First-principles data

ferroelectric orthorhombic hafnium oxide, H_{O}, on the 4a site with 4 Hf + 3 O neighbours at a mean 2.33 Å; r²SCAN with HSE06 band edges (remark: the carriers may be the host's own; a further charge may be stable; this method missed its lab check); highest stable charge q: 1 e; lowest stable charge state q: -1 e
diffusion of N toward the bulk at the stepped Ir(211) surface, 1.4 N atoms/nm², from its most stable site on the surface to that up to 2.15 Å deep; r²SCAN+rVV10 on rescaled rev-vdW-DF2 geometries; overall energy barrier without zero-point correction: 2.50 eV
a-InGaZnO4 (cooling rate 270 K/ps), In atom (neighbours O at 2.05, 2.09, 2.11, 2.13 and 2.16 Å; nearest metal Zn at 3.07 Å; 2.3 Å from the defect) at an O vacancy (charge +2; the missing O was bonded to 3 In and 1 Ga; nearest metals In at 2.2 Å, In at 2.3 Å, Ga at 2.3 Å, In at 2.7 Å and In at 3.4 Å); HSE06 ΔSCF on r²SCAN geometries (remark: not checked against measurements; a learned potential made the glass; the structure isn't a minimum in HSE06; without the cell's charged background, about 0.2 eV higher per unit of positive charge); In 3d XPS binding energy shift vs. the mean over In atoms in the defect-free film: 0.20 eV
amorphous SiO2 after drying, with 1.4 free OH/nm² and exposed, strained Si centers, surface O atom (bonded to Si, and to Si of the adsorbate; 0.3 Å below the adsorbate-free surface's top heavy atom) beside reacted Si(OEt)4 (split into C6H15O3Si (on O) and C2H5O (on Si)), coverage 0.69 per nm²; r²SCAN ΔSCF on r²SCAN+rVV10 geometries (remark: its lab check passed, but had no case like this; one small patch, and a learned potential made the glass; the surface is metastable, as it has a lower form; other products may be lower); O 1s core ionization energy (relative to the vacuum level of the surface with no adsorbate, calibrated using one experimental peak): 537.99 eV; ΔE_B(O 1s) relative to the substrate line: -0.18 eV; initial-state contribution to the O 1s core-level shift relative to the substrate peak: 0.01 eV; final-state relaxation term in BE(O 1s) − BE(substrate O 1s): -0.19 eV
pristine Mo(110), reaction MoO2Cl2 → MoO2Cl* + Cl* at a full inhibitor layer of 1,2,4-triazole (bound by triazole → C2H3N3*; 2.6 per nm²), 1.54 nm² cell, gas at 10 Pa; transition-state theory on r²SCAN+rVV10 (remark: not checked against measurements; with estimated vibrations); k_B T² d ln k/dT for the reaction from the adsorbed state at 400 °C: 1.41 eV; log10 of the pre-exponential factor for the reaction from the adsorbed state in s⁻¹ at 400 °C: 13.2; log10[k(400 °C)/s⁻¹] for the adsorbed precursor state reacting: 2.7; lg(k_rev/s⁻¹), T = 400 °C: 1.6; log10 of the site-normalised forward rate (s⁻¹) at 400 °C, reverse step neglected: 2.7
wurtzite-structure Ga0.75Sc0.25N with 4.17% of its cation sites occupied by In, stress-free, one quasi-random Ga34Sc12In2N48 cell, uniform polarization reversal through the layered hexagonal structure; r²SCAN+rVV10; mean distance moved by the anions relative to the cations: 1.221 Å; path-averaged effective charge of an anion: -3.00 e
thermally activated (plasma-free) ALD of WSi2 on tetragonal WSi2(112) with Si termination, half-cycles in the order WOCl4, SiH3CH3, doses: 10 Pa for 2 s then 100 Pa for 10 s, with 5 s purges; a mean-field microkinetic model on RPBE//rev-vdW-DF2 (worse than guessing on published processes) (remark: this model missed its lab check; some by-products' volatility is assumed; saturation is unsure, as dense layers rebuild the surface; no growth of WSi2, with solid SiO2 favoured; that may be false, as this functional puts deposition too far uphill; not yet steady); net Si atom uptake per ALD cycle at 300 °C: 0.00 atoms/nm²; net W atom uptake per ALD cycle at 300 °C: 0.023 atoms/nm²; net Si atom uptake per ALD cycle at 400 °C: 0.17 atoms/nm²; net W atom uptake per ALD cycle at 400 °C: 0.087 atoms/nm²
β-ZrF4(-111), reaction Zr* + NH3(g) → Zr(NH3)* at a top Zr atom (originally bonded to 6 F), 1.80 nm² cell; rev-vdW-DF2//r²SCAN+rVV10 (remark: not checked against measurements; a state may be metastable); reaction energy of the ligand uptake step: -1.09 eV
gaseous SiMe(NH2), name: amido(methyl)silicon; PBE0-D3(BJ)//ωB97X-D3(BJ) (remark: not checked against measurements); vertical ionisation energy (VIE): 8.20 eV; adiabatic ionization energy (AIE): 7.75 eV
reaction H2* + Cl* → HCl* + H* on Al-terminated θ-CuAl2(001) precovered with 9.6 Cl per nm², 1.46 nm² cell; RPBE//rev-vdW-DF2 (remark: the surface itself rearranges; the layer has a lower arrangement that the search missed; the barrier may be too high, as the path starts above the reactants' lowest state; may include a further rebuilding of the surface); reverse barrier height, E_b,rev, from products at infinite separation on the surface: 1.22 eV
surface-hydroxylated (0001) α-Al2O3 (areal density of bridging OH = 15.3 nm⁻²), surface O atom (bonded to 2 H and 2 Al; donating an H bond to Cl, donating an H bond to O; level with the adsorbate-free surface's top heavy atom) beside intact adsorbed Si2Cl6, coverage 0.73 per nm²; r²SCAN on r²SCAN+rVV10 geometries (remark: partly dissociated, with a bond stretched by over 18%; a bond of the surface opens); ground-state QTAIM charge of O: -1.49 e; Bader charge of O with the core hole (hole charge included): -0.96 e
gaseous Al(NMe2)2, name: bis(dimethylamido)aluminium; CCSD(T)//ωB97X-D3(BJ) (remark: not checked against measurements); vertical ionisation energy (VIE): 7.13 eV; adiabatic ionization energy (AIE): 6.27 eV; vertical first electron affinity: 0.80 eV; EA_ad: 1.22 eV; first VDE of the corresponding monoanion: 1.53 eV